DFT results

1. Lu₃SbO₇ [Cmcm]: r2SCANh calculated least direct gap 4.79 eV, density 9.12 g/cm³, energy above competing phases -30 meV/atom